Computed values

crystal & symmetry & theory & result \\
\hline
La2N2S & C2/c & r2SCAN+rVV10 & magnetic moment per atom 0.00 μ_B/atom \\
InAlN2 & Pmc21 & a model fitted to full electron-phonon transport (PBEsol, on bands fitted to HSE06's) & n-type PF_max (averaged over directions, model fitted to full electron-phonon matrix elements) 10 μW/(cm K²) \\
Rb2AlF5 & P4/mmm & BSE on r2SCAN & F K-edge linear dichroism 0.93 Mb; redshift of the first fluorine K-edge peak from the conduction band onset by the Bethe-Salpeter equation -0.6 eV \\
ZrSi2-type LuGe2 & - & r2SCAN & magnetic moment per atom 0.00 μ_B/atom \\